{"compound": "Sc4Bi3", "space_group": "I-43d", "method": "r2SCAN+rVV10", "magnetization [T]": 0.20, "spin polarization P at the Fermi energy [%]": 98}
{"compound": "AgPt4Eu", "space_group": "F-43m", "method": "DFT-r2SCAN", "magnetization [T]": 0.73, "spin polarization P at the Fermi energy [%]": 40}
{"compound": "Al4CoMn3", "space_group": "P4/mmm", "method": "DFT-r2SCAN", "magnetization [T]": 0.25, "spin polarization P at the Fermi energy [%]": -14}
{"compound": "Ca2ZnSi2", "space_group": "C2/m", "method": "DFT-r2SCAN", "magnetization [T]": 0.028, "spin polarization P at the Fermi energy [%]": 58}
{"compound": "AmMnBa3S6", "space_group": "R-3c", "method": "r2SCAN+rVV10", "magnetization [T]": 0.41, "spin polarization P at the Fermi energy [%]": 100}
{"compound": "Fe6GeB2", "space_group": "Immm", "method": "DFT-r2SCAN", "magnetization [T]": 1.78, "spin polarization P at the Fermi energy [%]": -42}
{"compound": "V2Nb3Ge3", "space_group": "P63/mcm", "method": "DFT-r2SCAN", "magnetization [T]": 0.038, "spin polarization P at the Fermi energy [%]": -17}
{"compound": "TiPuBaO6", "space_group": "P-31c", "method": "DFT-r2SCAN", "magnetization [T]": 0.16}
{"compound": "UInFeS3", "space_group": "Cmcm", "method": "DFT-r2SCAN", "magnetization [T]": 0.081, "spin polarization P at the Fermi energy [%]": -100}
{"compound": "EuPuF6", "space_group": "Fm-3m", "method": "DFT-r2SCAN", "magnetization [T]": 0.68, "spin polarization P at the Fermi energy [%]": 100}
{"compound": "PaHI2", "space_group": "R3m", "method": "r2SCAN+rVV10", "magnetization [T]": 0.21, "spin polarization P at the Fermi energy [%]": 100}
{"compound": "Co10NbB3", "space_group": "Fm-3m", "method": "DFT-r2SCAN", "magnetization [T]": 0.90, "spin polarization P at the Fermi energy [%]": -25}
{"compound": "Pt5Rh", "space_group": "C2/m", "method": "DFT-r2SCAN", "magnetization [T]": 0.39, "spin polarization P at the Fermi energy [%]": -11}
{"compound": "CrTlBr4", "space_group": "C2/c", "method": "r2SCAN+U+rVV10", "magnetization [T]": 0.19}
{"compound": "Co5Zn", "space_group": "C2/m", "method": "DFT-r2SCAN", "magnetization [T]": 1.55, "spin polarization P at the Fermi energy [%]": -55}
{"compound": "CrB6H16", "space_group": "P-1", "method": "r2SCAN+rVV10", "magnetization [T]": 0.25}
{"compound": "Ni7Co", "space_group": "Fm-3m", "method": "DFT-r2SCAN", "magnetization [T]": 0.95, "spin polarization P at the Fermi energy [%]": -72}
{"compound": "Ce4NiOS6", "space_group": "P63mc", "method": "DFT-r2SCAN", "magnetization [T]": 0.093, "spin polarization P at the Fermi energy [%]": 100}
{"compound": "Am3O4Br", "space_group": "Cmcm", "method": "DFT-r2SCAN", "magnetization [T]": 1.39}
{"compound": "Gd2Ca3Sb3O14", "space_group": "C2/m", "method": "DFT-r2SCAN", "magnetization [T]": 0.52, "spin polarization P at the Fermi energy [%]": 98}
{"compound": "BiSnSr4", "space_group": "P4/mmm", "method": "DFT-r2SCAN", "magnetization [T]": 0.033, "spin polarization P at the Fermi energy [%]": 8}
{"compound": "NiRuPt6", "space_group": "C2/m", "method": "DFT-r2SCAN", "magnetization [T]": 0.43, "spin polarization P at the Fermi energy [%]": 11}
{"compound": "ZnAuAgMn", "space_group": "F-43m", "method": "DFT-r2SCAN", "magnetization [T]": 0.78, "spin polarization P at the Fermi energy [%]": -26}
{"compound": "Li4CrPu3S8", "space_group": "R-3m", "method": "DFT-r2SCAN", "magnetization [T]": 0.65}